Within HSE06, RbPbCl3 [R-3, No. 148] ((11-20)-plane biaxial strain: +0.8%) is found to have a cell volume per atom of 37.5 Å^3/atom.
Within PBEsol, BaAl2TiO6 [R-3, No. 148] (ordered R-3 structure with 67% unlike-atom pairs) is found to have a cell volume per atom of 13.4 Å^3/atom.
V3Co7 [C2/m, No. 12] (+1% equibiaxial strain in (100), other strain components zero) was studied in SCAN+rVV10, where its N(E) within ~0.2 eV of E_F equals 0.845 states/eV per atom.
CSi5 [R32, No. 155] ((0001)-plane biaxial strain: -0.5%) was studied in HSE06, where its (0001) out-of-plane strain equals 0.121 %.
ReFe2Si [Fm-3m, No. 225] was studied in PET-OMat-S (machine-learned potential), where its Voigt–Reuss–Hill shear modulus equals 71.03 GPa, its VRH-averaged elastic modulus E equals 195.5 GPa, its elastic modulus C11 equals 315.4 GPa, its elastic modulus C12 equals 235.9 GPa, its elastic modulus C44 equals 104.7 GPa and its Hill-averaged Poisson ratio equals 0.376.
Within PBEsol, BaCaHgP2 [Cmc21, No. 36] is found to have a cell volume per atom of 25.5 Å^3/atom.
TaCoPtAl5 [Pmm2] was studied in AM05, where its cell volume per atom equals 14.3 Å^3/atom.
SrYLuF8 [C2/m, No. 12] was studied in PET-MAD-S 1.6 (machine-learned potential), where its cell volume per atom equals 12.9 Å^3/atom.